Computed values

crystal & system & theory & remark & avg. ICOHP (Nb–Nb back bonds, intact), before modification, surface Nb binding 2 added H [eV] & post-modification mean ICOHP of surviving Nb-Nb back bonds at surface Nb bonded to 2 added H [eV] \\
\hline
initially bare Nb(110), after adsorbing 6.5 H per nm² & 0.92 nm² cell & r2SCAN+rVV10 & from a provisional projection & -2.13 & -1.92 \\